DFT results

1. CH3CHCH2 adsorbed on Si-terminated NiSi2(111): rev-vdW-DF2 d(C_ads–Si_surf), shortest 1.95 Å, adsorbate C–H bond length 1.10 Å, maximum C–C bond distance in the adsorbate 1.57 Å
2. SiICH2CHCH2 on the Ni/Si-terminated NiSi(010) surface (b < a < c setting): rev-vdW-DF2 d(C_ads–Si_surf), shortest 1.95 Å, d(Si_ads–Ni_surf), shortest 2.29 Å, shortest Si(adsorbate)–Si(surface) bond length 2.38 Å, d(I_ads–Si_surf), shortest 2.88 Å, maximum C–C bond distance in the adsorbate 1.55 Å, adsorbate C–Si bond length 1.93 Å
3. surface-bound CCHCHCCHC on silicon-terminated C54-TiSi2(111): rev-vdW-DF2 (remark: the surface itself rearranges) d(C_ads–Si_surf), shortest 1.88 Å, d(C_ads–Ti_surf), shortest 2.28 Å, maximum C–C bond distance in the adsorbate 1.46 Å, longest C–H bond in the adsorbed species 1.10 Å
4. adsorbed CH on tetragonal MoSi2(112) (Si termination, Si precoverage 16.9 nm⁻²), lateral cell area: 1.24 nm²: rev-vdW-DF2 (remark: the surface itself rearranges; the layer rearranges into a lower form than its reference; the layer has a lower arrangement that the search missed) d(C_ads–Si_surf), shortest 1.89 Å, adsorbate C–H bond length 1.10 Å
5. SiCl3CH2CHCH2/CoSi2(110) with mixed Co/Si termination: rev-vdW-DF2 d(C_ads–Si_surf), shortest 1.92 Å, d(Cl_ads–Co_surf), shortest 2.63 Å, maximum C–C bond distance in the adsorbate 1.54 Å, adsorbate C–Si bond length 1.87 Å, longest Si–Cl bond in the adsorbed species 2.09 Å
6. CHCHCHCHCCCHCH adsorbed on Si-terminated IrSi(011) (axes b < a < c): rev-vdW-DF2 d(C_ads–Si_surf), shortest 1.86 Å, d(C_ads–Ir_surf), shortest 2.15 Å, maximum C–C bond distance in the adsorbate 1.50 Å
7. CHC on Co/Si-terminated CoSi(100) with 13.7 preadsorbed Si atoms per nm², lateral cell area: 1.17 nm²: rev-vdW-DF2 d(C_ads–Si_surf), shortest 1.84 Å, C–C bond distance in the adsorbate 1.35 Å, adsorbate C–H bond length 1.10 Å